{"formula": "bare TiN(100) slab", "case": "HfCl4 adsorbed on a full inhibitor layer of butanal (bound by butanal → C4H7O* + ½ H2; 5.6 per nm²), 1.78 nm² of surface per supercell", "xc": "r²SCAN+rVV10", "shortest distance from the molecule's Hf to an inhibitor's H [angstrom]": 3.22, "Hf height of the precursor above the pristine layer's top heavy atom [angstrom]": 1.6, "Bader net charge of the adsorbate [e]": 0.00}